First-principles data

SnYMg14 (space group P-6m2, no. 187), v_Mg^{0} center (next to 10 Mg and 2 Y), 32-atom supercell, referenced to the pure elements by DFT-r2SCAN -> E_f 1.3 eV
Hf2SnS4Se2 (space group Cm), neutral Hf vacancy (site 2 of 2), 27-atom cell, from the pure elements by r2SCAN+rVV10 (remark: doubtful: it includes the strain energy of another functional's geometry) -> E_f 7.1 eV
Y2SiSe (space group P4/mmm, no. 123), v_Si^{0} center, 32-atom supercell, referenced to the pure elements by DFT-PBEsol -> E_f 1.7 eV
Sn3Ge13 (space group Cm), neutral Sn vacancy (site 3 of 3), 48-atom cell, Sn-rich by BEEF-vdW (remark: doubtful: it includes the strain energy of another functional's geometry) -> E_f 0.3 eV
ordered Hf0.5Zr0.5V2 (space group F-43m, no. 216), Va_V^{0} center, 24-atom supercell, referenced to the pure elements by optB88-vdW (remark: doubtful: it includes the strain energy of another functional's geometry) -> E_f 2.0 eV
Ga6Hf10C (space group P-31m, no. 162), Hf_Ga^{0} center, 34-atom supercell, referenced to the pure elements by PET-OMat-S (machine-learned potential) -> E_f 2.4 eV
HfZnLaAs3 (space group P21/m, no. 11), Zn_i^{0} center, 24-atom supercell, referenced to the pure elements by optB88-vdW (remark: doubtful: it includes the strain energy of another functional's geometry) -> E_f 0.8 eV
Zn3FeY4 (space group P4/mmm, no. 123), Zn_Fe^{0} center, 32-atom supercell, referenced to the pure elements by DFT-r2SCAN (remark: doubtful: the run may have ended in a false, metastable or unconverged electronic or spin state) -> E_f -1.6 eV